Simulation summary

| Formula | Space group | Case | Method | Result |
|---|---|---|---|---|
| IrPtP4 (iridium platinum phosphide) | Pbca, orthorhombic | temperature: 300 | Boltzmann equation in r2SCAN | mean width of the phonons, as a share of their frequency, at 300 K by the Boltzmann equation in r2SCAN 0.24 %; share of the lattice thermal conductivity that is tunnelling between modes at 300 K by the Boltzmann equation in r2SCAN 0.57 % |
| Li2GeV2O8 | P-4 | (100) surface | r2SCAN | surface energy 0.45 J/m2 |
| dicopper telluride | P63/mmc, hexagonal | - | r2SCAN | root-mean-square Fermi velocity 5.12 10⁵ m/s; plasma frequency along a 4.13 eV; plasma frequency along b 4.13 eV; plasma frequency along c 5.20 eV |
| Mg2SiO4 | Cmc21 | - | r2SCAN | lattice thermal conductivity in its best direction at 300 K by the Boltzmann equation in r2SCAN 14.03 W/(m K) |